DFT results

DFT-r2SCAN predicts that triclinic Mo<sub>2</sub>ZnCuO<sub>8</sub> in P1 has a magnetic moment of 0.08 μB per atom.

DFT-r2SCAN gives tetragonal Pt<sub>4</sub>CrY<sub>2</sub>Ge<sub>3</sub> in P-4m2 a magnetic moment of 0.00 μB per atom.

r2SCAN+U predicts that triclinic Mn<sub>5</sub>Si<sub>4</sub>O<sub>14</sub> in P-1 has a magnetic moment of 0.00 μB per atom.

r2SCAN+rVV10 gives orthorhombic PuMgCsS<sub>3</sub> in Cmcm a magnetic moment of 0.00 μB per atom.

DFT-r2SCAN gives triclinic Os<sub>2</sub>KO<sub>6</sub> in P-1 a magnetic moment of 0.00 μB per atom.

DFT-r2SCAN predicts that Ba2ScInO6 in Fm-3m has a magnetic moment of 0.20 μB per atom.

DFT-r2SCAN predicts that U2Ir2Sn in P4/mbm has a magnetic moment of 0.00 μB per atom.

DFT-r2SCAN gives FePt in Pmma a magnetic moment of 1.81 μB per atom. In experiments on FePt (L1_0, P4/mmm), the saturation moment per atom is 1.7 μB (approximate value, magnetometry).

DFT-r2SCAN gives monoclinic ZnYbF<sub>4</sub> in P2<sub>1</sub>/c a magnetic moment of 0.00 μB per atom.

r2SCAN+rVV10 gives monoclinic CrRbP<sub>2</sub>Se<sub>4</sub>S<sub>3</sub> in C2 a magnetic moment of 0.00 μB per atom.

DFT-r2SCAN gives orthorhombic K<sub>2</sub>CuC<sub>2</sub>O<sub>6</sub> in Fdd2 a magnetic moment of 0.09 μB per atom.

DFT-r2SCAN predicts that NiPd6Au5 in Immm has a magnetic moment of 0.15 μB per atom.

r2SCAN+U predicts that orthorhombic CrAlO<sub>4</sub> in Cmmm has a magnetic moment of 0.17 μB per atom.

DFT-r2SCAN predicts that Th6Mn23-type Co<sub>23</sub>Hf<sub>6</sub> has a magnetic moment of 1.15 μB per atom. Experimentally, it has a saturation moment per atom of 0.523 μB (Th6Mn23 type).

DFT-r2SCAN predicts that tetragonal Pd<sub>4</sub>HgF<sub>12</sub> in I4/mmm has a magnetic moment of 0.00 μB per atom.

r2SCAN+U predicts that monoclinic WK<sub>3</sub>F<sub>7</sub> in Cm has a magnetic moment of 0.18 μB per atom.

r2SCAN+rVV10 gives RbEuBi in P4/nmm a magnetic moment of 2.33 μB per atom.

r2SCAN+rVV10 predicts that monoclinic C<sub>16</sub>H<sub>16</sub>Au<sub>2</sub>Cl<sub>4</sub>CuN<sub>10</sub> in C2/m has a magnetic moment of 0.00 μB per atom.

DFT-r2SCAN gives tetragonal Mg<sub>2</sub>ScY in P4/mmm a magnetic moment of 0.06 μB per atom.

DFT-r2SCAN gives hexagonal InCe<sub>2</sub> in P6<sub>3</sub>/mmc a magnetic moment of 1.01 μB per atom.

DFT-r2SCAN predicts that orthorhombic Al<sub>3</sub>Fe<sub>2</sub>Y in Cmcm has a magnetic moment of 0.62 μB per atom.

DFT-r2SCAN predicts that triclinic Y<sub>6</sub>PbO<sub>12</sub> in P-1 has a magnetic moment of 0.05 μB per atom.

r2SCAN+U+rVV10 gives monoclinic VAgNaBr<sub>6</sub> in C2 a magnetic moment of 0.11 μB per atom.

r2SCAN+rVV10 predicts that monoclinic C<sub>12</sub>H<sub>8</sub>Cl<sub>2</sub>N<sub>4</sub>Ni in P2<sub>1</sub>/c has a magnetic moment of 0.07 μB per atom.